First-principles data

Crystal, Symmetry, System, Method, Remark, Result
"SiO2 (amorphous, free surface OH: 1.4 nm⁻²)", -, "etch step (*O)3Si(OH) + HF(g) + NH3(g) → (*O)2SiF(OH) + *OH + NH3(g) (HF breaking the Si-O back bond, with NH3 as the proton's relay), initial coordination shell of the reacting Si: 4 O at 1.62, 1.64, 1.64 and 1.66 Å, scissile bond 1.66 Å, supercell area 1.45 nm²", r²SCAN+rVV10, "one patch of a glass that a learned potential made; one site of one small amorphous model; the surface is metastable, as it has a lower form", "highest occupied orbital energy of the initial slab on the absolute vacuum scale -8.00 eV; energy of the lowest unoccupied state of the initial slab, referenced to vacuum -2.22 eV; highest occupied orbital energy ε_HOMO of the slab relative to E_vac (post-step, any volatile product removed) -7.65 eV; lowest unoccupied energy level of the slab relative to vacuum after the reaction step and removal of any gaseous product -1.65 eV"
hexagonal La2O3, P-3m1, "Vac_O-Hf_La pair, charge -2, spin 3/2, on the O site with 4 La at a mean 2.39 Å, about C3v symmetry, nucleus: Hf with 3 O at 2.02 Å, part of the defect, 3.41 Å from the atom with the most spin", PBEsol on HSE06 geometries, the ground state is unsure, spin density integrated over the atom's Voronoi cell 0.261 electrons
ferroelectric orthorhombic HfO2, -, "Ti_Hf-Mg_Hf pair, charge -1, spin 1/2, about C1 symmetry, nucleus: O with 1 Mg at 2.08 Å and 2 Hf at 2.24 to 2.25 Å, with the most spin", r²SCAN on HSE06 geometries, this charge is never the stable one; the electron may be partly the host's own, ¹⁷O NQCC -12.8 MHz; spin density integrated over the atom's Voronoi cell 0.764 electrons
"phosphosilicate glass (P/Si molar ratio 0.125, simulated as Si32P4O74)", -, "reaction Si-O + CH3OH → Si-OCH3 + H-O of one molecule with one Si-O bond, at one 1.63 Å bond selected for a low transition-state energy, attacked Si coordinated by 4 O, leaving O by 1 P and 1 Si, Si–O–P angle 155°", r²SCAN+rVV10, "the glass is a bond-switching model; rough, as the saddle's unstable mode wasn't resolved", "zero-point energy (ZPE) contribution to the transition state energy, referenced to the isolated molecule and the empty glass 0.07 eV"
wurtzite ZnO with Be on 8.33% of the cation sites, -, "(0001) film at -3% biaxial strain, one quasi-random Zn44Be4O48 cell, uniform polarization reversal through the layered hexagonal structure", r²SCAN+rVV10, -, V‡ per cation site 22.46 Å3; c/a ratio at the transition state 1.771; calculated band-gap energy (at the transition state) 1.45 eV
clean Mo(110), -, "C atom (bonded to 3 H and C; one of 3 alike) of intact adsorbed tBuNH2, surface concentration Γ = 0.89 nm⁻²", RPBE ΔSCF on r²SCAN+rVV10 geometries, "its lab check passed, but had no case like this", "E_B(C 1s) (E_F = 0, calibrated to one experimental line) 284.94 eV"
CH3CH(CH3)OH* → CH3CH(CH2)OH* + H* step on the (0001) facet of Ru precovered with 1.3 hfac per nm², -, "1.59 nm² cell, hfac: hexafluoroacetylacetonate", harmonic transition-state theory on r²SCAN+rVV10//rev-vdW-DF2, "the same calculation in rev-vdW-DF2 missed its lab check on clean surfaces' barriers; any barrier to entering the layer is left out; may be too fast, as any rise to the separated fragments isn't counted", "log10 of the reactive sticking coefficient at 300 °C, neglecting site blocking by the layer 0.0"
gaseous SeH(OSiMe3), -, name: hydrido(trimethylsiloxo)selenium, binary-encounter-Bethe (BEB) theory on Hartree-Fock orbitals with an ωB97M-V threshold, not checked against measurements, "σ_ion (total, electron impact, 10 eV) 0.259 Å²; σ_ion (total, electron impact, 12 eV) 0.781 Å²; σ_ion (total, electron impact, 15 eV) 2.21 Å²; σ_ion (total, electron impact, 20 eV) 6.15 Å²; σ_ion (total, electron impact, 30 eV) 11.7 Å²; σ_ion (total, electron impact, 50 eV) 16.3 Å²"